First-principles data

Compound, Symmetry, Functional, E_form [eV per atom]
SnCaTe₂, "R3̄m, #166", r2SCAN+rVV10, -1.1
AlRhSi, "Pnma, #62", r2SCAN meta-GGA, -0.6
Lu2ScIr3, P4/mmm, r2SCAN meta-GGA, -1.0
CdBa₂As₂, "Ibam, #72", r2SCAN+rVV10, -1.1
CaBa₂B₆O₁₂, "R3̄, #148", HSE06 hybrid DFT, -2.8
CoO2H, Pnnm, r2SCAN+U, -1.2
Ni₃BiS₃, "C2, #5", r2SCAN meta-GGA, -0.3
NbKTe₂, "P6̄m2, #187", r2SCAN+rVV10, -0.8